First-principles data

Formula & Space group & System & Functional & Remark & Formation energy E_f [eV] \\
\hline
tetragonal intermetallic YTiPt6 & P4/mmm & neutral vacancy on the Ti sublattice (VTi), supercell size: 32 atoms, reference: pure elements & r2SCAN & - & 4.53 \\
tetragonal sodium hexafluorostannate & P4_2/mnm & neutral interstitial F (F_i), supercell size: 36 atoms, reference: pure elements & HSE06 & doubtful: it includes the strain energy of another functional's geometry & 0.97 \\
TiNi7 & Fm-3m & neutral Ti-on-Ni antisite (next to 12 Ni), 32-atom cell, Ti-rich & r2SCAN & - & -2.64 \\
Cd5Zn2S6Se & R3m & neutral Se interstitial, 42-atom cell, from the pure elements & PET-OMAD-S (machine-learned potential) & - & 1.87 \\
monoclinic La4GePTe2 & P2/m & neutral Te antisite on the P site (TeP), supercell size: 32 atoms, reference: pure elements & LDA & doubtful: it includes the strain energy of another functional's geometry & -0.39 \\
monoclinic intermetallic Ti5InBi2 & C2/c & neutral vacancy on the Bi sublattice (VBi), supercell size: 32 atoms, reference: pure elements & SevenNet-0 (machine-learned potential) & - & 1.28 \\
orthorhombic platinum nickel germanide (Pt3Ni3Ge4) & Amm2 & neutral vacancy on the Ni sublattice (VNi) (9-fold site), supercell size: 30 atoms, reference: pure elements & r2SCAN+rVV10 & doubtful: it includes the strain energy of another functional's geometry & 0.97 \\
tetragonal SrRu2SiP & I4mm & neutral O in an interstitial position (O_i), supercell size: 25 atoms, reference: pure elements & MACE-MPA-0 (machine-learned potential) & - & -3.58 \\